DFT results

compound, space group, system, theory, calculated widest gap near the Fermi level [eV], calculated gap between filled and empty levels [eV]
TaAgF6, P42/mcm, "chlorine on the fluorine site (site 1 of 2), 1 out of 24", DD-r²SCANH, 6.901, 6.901